PBE gives TiCrN2 (space group P4/mmm) a DOS near E_F (about ±0.4 eV) of 0.386 states/eV per atom, a spin polarization near the Fermi level of 3.96 % and a largest on-site spin moment of 2.299 Bohr magnetons.
PBEsol gives neutral V_{In} (next to 6 As, 1 Ga and 1 In) in In5GaAs6 (space group Amm2) (24-atom supercell) a DOS near E_F (about ±0.4 eV) of 0.349 states/eV per atom.
LDA gives LaY3Se4 (space group Pm-3m) a DOS near E_F (about ±0.4 eV) of 0.496 states/eV per atom, a VRH shear modulus G of 34.93 GPa, an aggregate Young's modulus Y (VRH) of 92.81 GPa, an elastic stiffness constant C11 of 231.3 GPa, an elastic stiffness constant C12 of 19.79 GPa and an elastic stiffness constant C44 of 12.87 GPa.
r2SCAN predicts that O_{N} in HfMoCN (space group P3m1) (1 in every 9 substituted) has a DOS near E_F (about ±0.4 eV) of 0.356 states/eV per atom.
PBEsol gives As_{O} (next to 1 Nb and 2 W) in Nb2WMoO8 (space group Pmmm) (4.17% As doping) a DOS near E_F (about ±0.4 eV) of 0.463 states/eV per atom.
PBE predicts that TiCo3Al2 (space group Pmma) has a DOS near E_F (about ±0.4 eV) of 0.501 states/eV per atom, a spin polarization near the Fermi level of 32.08 % and a largest on-site spin moment of 0.483 Bohr magnetons.
LDA predicts that a neutral C vacancy in rock-salt HfC (space group Fm-3m) (32-atom cell) has a DOS near E_F (about ±0.4 eV) of 0.190 states/eV per atom.
PBE+D3(BJ) gives neutral V_{Ta} in TaNbS4 (space group P63/mmc) (36-atom supercell) a DOS near E_F (about ±0.4 eV) of 0.522 states/eV per atom.